Simulation summary

r²SCAN gives FeRh4Ge2 (space group R-3m, #166) a spectral reflectance R(λ) at 450 nm of 51 %, a spectral reflectance R(λ) at 550 nm of 55 %, a spectral reflectance R(λ) at 633 nm of 56 % and a spectral reflectance R(λ) at 650 nm of 55 %.